Calculated properties

Calculations on BaSrMgS2I2 (Cmmm) with vdW-DF-cx yield a hole effective mass (harmonic mean over directions) of 0.818 m₀.
Calculations on intermetallic Ag3Au3Sn2 (R3m) (on the lattice of Ag3Cu3Sn2) with DFT (PBEsol) yield a N(E) within ~0.2 eV of EF of 0.246 states/eV per atom.
With hybrid DFT (HSE06), we obtain for TaCo2Al5 (I4/mmm) (at 1.5 GPa) a N(E) within ~0.2 eV of EF of 0.101 states/eV per atom.
Calculations on Cd2SnO4 (C2/m) with OFR2 yield a theoretical bandgap of 0.57 eV.
With SevenNet-0 (machine-learned potential), we obtain for CaN6 (Fddd) (-3.6% biaxial strain in the (100) plane) a strain energy per atom of 7.270 meV/atom and an average in-plane stress (σxx + σyy)/2 (tensile > 0) of -2.379 GPa.
With DFT (PBEsol), we obtain for Cu5Zn4In (P4/mmm) (+0.8% uniaxial strain along [110]) a volume of 13.1 Å³ per atom.
Calculations on ZrTi6C2N5 (Cm) (-3% uniaxial strain along [010]) with SOGGA yield a theoretical bandgap of 0.00 eV.
With r2SCAN+D3(BJ), we obtain for ZrTiSe2Te2 (P3m1) (at 4.5 GPa) a volume change of -10.41 %.
Calculations on Ti5SSe8Te (P3m1) with r2SCAN+D3(BJ) yield a formation enthalpy of -1.28 eV/atom.
With hybrid DFT (HSE06), we obtain for bismuth oxide (P31c) (-3.6% biaxial strain in the (0001) plane, other dimensions held) a theoretical Eg (direct) of 2.240 eV. In experiments on unstrained Bi2O3 (β, tetragonal, P-421c), the band gap is 2.58 eV.
With TM, we obtain for Hf2Pt2Co2ZnGa (P-4m2) (+0.75% uniaxial strain along [110]) a theoretical bandgap of 0.00 eV.
With DFT (r2SCAN), we obtain for intermetallic TaV7 (I4/mmm) a cell parameter a of 4.276 Å, a cell length c of 12.16 Å, a ρ of 8.028 g cm⁻³, a mean nearest-neighbour (NN) spacing of 2.598 Å, a min. V–1NN distance of 2.577 Å and a distance from V to its farthest first-shell neighbor of 3.166 Å.
With DFT (r2SCAN), we obtain for TiMnSe8 (P422) a ρ of 5.669 g cm⁻³, a mean nearest-neighbour (NN) spacing of 2.555 Å, a cell parameter a of 5.785 Å, a cell length c of 6.428 Å and an average Se-site bond length (5 nearest neighbors) of 2.697 Å.
With Stillinger-Weber (force field), we obtain for Cd4Zn2S3Te3 (P3m1) a K0 of 57 GPa.
Calculations on Cu2SnSiP4 (Ama2) with PET-OMAD-S (machine-learned potential) yield a formation enthalpy of -0.07 eV/atom.
Calculations on Na3PuO4 (sodium plutonium oxide) (Fmmm) (+3.6% biaxial strain in the (001) plane, other dimensions held) with DFT (r2SCAN) yield a maximum local spin moment of 3.452 μB.